Calculated properties

| crystal | space group | theory | result |
|---|---|---|---|
| Ir3NiSi2 | P-4m2 | DFT (PBEsol) | cell volume per atom 14.1 A^3/atom |
| Cs2Li2NiPdSe4 | Pmm2 | r²SCAN+rVV10 | formation energy from the elements -0.83 eV per atom |